Calculated properties

CaGeO3 (space group C2/c) / hybrid DFT (HSE06) / theoretical bandgap energy 4.95 eV
CdLu2Se4 (space group Imma, no. 74) / DD-r2SCANH with spin-orbit coupling / DD-r2SCANH minimum direct gap minus fundamental gap 0.00 eV
MoMn3N4 (space group P-43m, no. 215) / DFT (r2SCAN) / theoretical direct gap E_g^dir 0.58 eV
AlSmCaGeO6 (space group Pc, no. 7) / DFT (r2SCAN) (remark: 4f moments left out) / magnetization M 0.00 μ_B/atom
Ba2YPd3 (space group Cmcm) / DFT (r2SCAN) / mass density 6.75 g/cc / ΔE vs. competing phases 47 meV per atom / cohesive energy 4.07 eV per atom / total density of states (TDOS) at E_F 0.57 per eV per atom
TcSn7InAg15Se8S16 (space group P1, no. 1) / r2SCANh / ΔE_f -0.33 eV per atom
β-Ta (space group P42/mnm, no. 136) / DFT (PBEsol) / compression modulus 207 GPa [measured: Ta (phase not stated): bulk modulus = 200 GPa (measurement temperature between 1 and 300 K)]
GaCo8Ca4KGe7 (space group I4mm, no. 107) / r2SCAN+rVV10 / volume per atom 18.0 A^3/atom
VMg2O3 (space group Immm, no. 71) / r2SCAN+U / theoretical direct gap E_g^dir 2.61 eV
BiAl2Pd2Ir (space group P4/nmm, no. 129) / DFT (r2SCAN) / modulus of rigidity (G) 51 GPa / elastic modulus 132 GPa
ZnGeP2 (space group Pna21, no. 33) / DFT (r2SCAN) / magnetization M 0.00 μ_B/atom
As2O5 (space group C2/c, no. 15) / DD-r2SCANH with spin-orbit coupling / DD-r2SCANH minimum direct gap minus fundamental gap 0.02 eV